Computed values

## CuZnAuSiTe4 in I-4, temperature: 300, bands: hse06, carriers: electrons, doping: 19
strained cells' levels (r²SCAN, without spin-orbit coupling) results
CBM deformation potential E_def: 5.3 eV

## Cs3NiO2(O2) in P-1
r²SCAN+U results
ρ_calc: 4.53 g/cc
energy above the convex hull of competing phases: 47 meV per atom